DFT results

A neutral vacant titanium site (next to 2 Ge and 8 Si) in Ti2GeSi3 in C2 (36-atom supercell, referenced to the pure elements) was studied in DFT (PBEsol), where its defect formation enthalpy ΔH_f equals 3.83 eV. Within DFT (PBE), a neutral Nb vacancy in NbVO5 in Cc (28-atom cell) (remark: doubtful: the moment doesn't fit the electron count, so bands are partly filled on this k-mesh) is found to have a calculated largest E_g near the Fermi energy of 1.115 eV and a calculated HOMO-LUMO energy gap ΔE_HL of 0.000 eV. Within DFT-LDA, a (010) film of Ta2AsP (about 8 Å thick ({100} on the underlying tetragonal axes)) is found to have a density of states within about 0.2 eV of the Fermi energy of 0.640 states/eV per atom. KO4Br in I41/a was studied in DFT (PBEsol), where its direction-averaged hole mass m_h (harmonic mean) equals 6.734 m_e. Within DFT (PBE), a (001) surface slab of Fe2Co (~12 Å thick ({110} of the parent cubic lattice), outermost Fe replaced by Ru) is found to have a work function φ of 5.34 eV. As measured, MgSiO3 (orthorhombic) has a bulk modulus of 107.79 GPa (single crystal, 298 K, adiabatic, Hill average from single-crystal constants, Brillouin scattering). MgSiO3 in C2/m was studied in MACE-MPA-0+D3(BJ) (machine-learned potential), where its bulk modulus B equals 182 GPa. Within hybrid DFT (HSE06), H4MnO2BrCl in Cm is found to have a calculated band gap of 4.60 eV. Within PBE+D3, arsenic on the sulfur site in Mg2SSe in R-3m (site fraction 1/8) is found to have a net spin magnetic moment per cell of 0.998 μB and a maximum site-projected spin moment of 0.591 μB. Within PET-OMAD-S (machine-learned potential), chlorine on the sulfur site in WMo3STe7 in Pm (site fraction 1/4) (remark: doubtful: it includes the strain energy of another functional's geometry) is found to have an energy of substitution of 0.48 eV. Within DFT (PBE), the (101) surface plane of KFe2As2 in I4/mmm (7.2-Å-thick slab) is found to have a mean nearest-neighbor separation of 2.520 Å, a film thickness (nucleus to nucleus) of 6.272 Å and a shortest nearest-neighbor distance of 2.294 Å. Platinum on the iridium site in Ru5Ir in R32 (site fraction 1/4) was studied in LAK (remark: doubtful: it includes the strain energy of another functional's geometry), where its energy of substitution equals 0.31 eV. Within HSE03, the (110) surface of Ga2PSb in Pmn21 (10.7 Å film) is found to have an E_vac − E_CBM of 3.79 eV. A neutral vacant arsenic site (site 1 of 6) in Al12As9SbP2 in Pm (24-atom supercell) was studied in LAK, where its calculated HOMO-LUMO energy gap ΔE_HL equals 0.000 eV. PdTeSe in P3m1 was studied in DFT-LDA, where its density of states within about 0.4 eV of the Fermi energy equals 0.435 states/eV per atom. The (010) surface of TaNbSb2 in Imm2 (7.5 Å film) was studied in DFT (PBE), where its work function φ equals 4.48 eV. The (11-20) surface plane of Pb4SnSe5 in R-3m (4.4-Å-thick slab) was studied in DFT (PBE), where its mean nearest-neighbor separation equals 2.832 Å, its film thickness (nucleus to nucleus) equals 1.972 Å and its shortest nearest-neighbor distance equals 2.762 Å. Within DFT-LDA, the (110) surface plane of CsCl-type PtAl (13.0-Å-thick slab) is found to have a work function φ of 4.82 eV. Within DFT (r2SCAN), NaTh3 in Pm-3m is found to have a density of states within about 0.4 eV of the Fermi energy of 1.361 states/eV per atom. The (11-20) surface of GaAlSbAs in R3m (4.2 Å film) was studied in PET-OMat-S (machine-learned potential), where its surface energy equals 0.44 J/m². Within DFT (PBEsol), wurtzite SnC in P63mc is found to have an a-axis length of 3.553 Å and a c of 5.818 Å. Nitrogen on the oxygen site (next to 3 Al) in ZnSnAl4O8 in C2/m (12.5% N doping) was studied in DFT (PBEsol), where its calculated largest E_g near the Fermi energy equals 1.710 eV and its calculated HOMO-LUMO energy gap ΔE_HL equals 0.000 eV. HfZrTi6N8 in Amm2 was studied in GFN1-xTB (tight binding), where its transverse elastic wave velocity in the polycrystal equals 3.906 km s⁻¹ and its elastic Debye temperature θ_D equals 614.8 K. The (11-20) surface plane of Pb2TeS in R-3m (4.4-Å-thick slab) was studied in hybrid DFT (HSE06), where its E_vac − E_CBM equals 3.10 eV. Zinc on the palladium site in Co2PtPdSi2 in P-4m2 (site fraction 1/4) was studied in SCAN (remark: doubtful: it includes the strain energy of another functional's geometry), where its energy of substitution equals 0.71 eV. Tantalum on the tungsten site in WMoS2Te2 in P3m1 (site fraction 1/4) was studied in DFT-LDA (remark: doubtful: it includes the strain energy of another functional's geometry), where its energy of substitution equals -1.08 eV. The (101) surface plane of TaP4 in P4/mmm (10.8-Å-thick slab) was studied in DFT (PBEsol), where its surface energy equals 0.98 J/m². The (110) surface plane of Ge2N2O in Cmc21 (19.7-Å-thick slab) was studied in vdW-DF-cx (remark: doubtful: it includes the strain energy of another functional's geometry), where its surface energy equals 1.44 J/m². Within MACE-MPA-0 (machine-learned potential), carbon on the oxygen site in rutile HfO2 (site fraction 1/16) is found to have an energy of substitution of 8.41 eV. Ga10Al2SiAs11 in R3 was studied in DFT (PBE), where its a-axis length equals 6.986 Å and its c equals 40.20 Å. Within DFT (PBEsol), the (001) surface plane of rock-salt LiCl in Fm-3m (10.1-Å-thick slab) is found to have a valence band maximum below the vacuum level of 7.06 eV. The (110) surface of CoCuAl in F-43m (7.7 Å film) was studied in DFT (PBE), where its density of states within about 0.2 eV of the Fermi energy equals 0.759 states/eV per atom, its spin polarization around the Fermi energy equals -65.24 % and its maximum site-projected spin moment equals 1.698 μB. CaMgF4 in P4/mmm was studied in DFT (PBEsol) (remark: doubtful: the cell and its end members may not have kept one structure), where its ΔH_mix relative to CaF2 (Fm-3m) and MgF2 (Fm-3m) equals 41.23 meV/atom.